First-principles data

## amorphous Ga2O3
TASK results
remark: a learned potential made the glass; not checked against measurements
average electron effective mass: 0.334 m0

## amorphous In-Ga-Zn oxide (In:Ga:Zn = 4:2:3)
TASK results
remark: a learned potential made the glass; not checked against measurements
average electron effective mass: 0.277 m0

## 1:1:1 amorphous In-Al-Zn oxide (In:Al:Zn atomic ratio)
HSE06 results
remark: a learned potential made the glass; not checked against measurements
average electron effective mass: 0.328 m0

## amorphous In-Zn oxide (In:Zn = 5:1)
r2SCAN results
remark: a learned potential made the glass; not checked against measurements
average electron effective mass: 0.191 m0

## Sn-Zn-O in the amorphous phase, cation composition Sn:Zn = 1:2
HSE06 results
remark: a learned potential made the glass; not checked against measurements
average electron effective mass: 0.255 m0

## 1:1:1 amorphous In-Ga-Mg oxide (In:Ga:Mg atomic ratio)
r2SCAN results
remark: a learned potential made the glass; not checked against measurements
average electron effective mass: 0.287 m0
ε∞: 3.67
density: 5.20 g/cm³

## amorphous In-Ga-Zn oxide (In:Ga:Zn = 1:3:6)
TASK results
remark: a learned potential made the glass; not checked against measurements
average electron effective mass: 0.308 m0

## In-Zn-O in the amorphous phase, cation composition In:Zn = 1:5
r2SCAN results
remark: a learned potential made the glass; not checked against measurements
average electron effective mass: 0.193 m0

## amorphous In-Ga-Zn oxide (In:Ga:Zn = 2:1:3)
r2SCAN results
remark: a learned potential made the glass; not checked against measurements
average electron effective mass: 0.213 m0

## amorphous In-Ga-Sn-Zn oxide (In:Ga:Sn:Zn = 2:1:1:2)
HSE06 results
remark: a learned potential made the glass; not checked against measurements
average electron effective mass: 0.237 m0

## Ga-Zn-O in the amorphous phase, cation composition Ga:Zn = 1:2
TASK results
remark: a learned potential made the glass; not checked against measurements
average electron effective mass: 0.324 m0

## amorphous SnO2
TASK results
remark: a learned potential made the glass; not checked against measurements
average electron effective mass: 0.275 m0

## In-Sn-O in the amorphous phase, cation composition In:Sn = 1:1
HSE06 results
remark: a learned potential made the glass; not checked against measurements
average electron effective mass: 0.222 m0

## In-Sn-O in the amorphous phase, cation composition In:Sn = 9:1
r2SCAN results
remark: a learned potential made the glass; not checked against measurements
average electron effective mass: 0.185 m0
ε∞: 4.58
density: 6.94 g/cm³

## In-Ga-O in the amorphous phase, cation composition In:Ga = 1:2
TASK results
remark: a learned potential made the glass; not checked against measurements
average electron effective mass: 0.305 m0

## amorphous In2O3
r2SCAN results
remark: a learned potential made the glass; not checked against measurements
average electron effective mass: 0.190 m0

## In-Nb-O in the amorphous phase, cation composition In:Nb = 5:1
r2SCAN results
remark: a learned potential made the glass; not checked against measurements
average electron effective mass: 0.313 m0
ε∞: 4.53
density: 6.45 g/cm³

## In-Ge-O in the amorphous phase, cation composition In:Ge = 5:1
HSE06 results
remark: a learned potential made the glass; not checked against measurements
average electron effective mass: 0.232 m0

## Ga-Zn-O in the amorphous phase, cation composition Ga:Zn = 1:5
HSE06 results
remark: a learned potential made the glass; not checked against measurements
average electron effective mass: 0.279 m0

## amorphous In-Ga oxide (In:Ga = 3:1)
HSE06 results
remark: a learned potential made the glass; not checked against measurements
average electron effective mass: 0.230 m0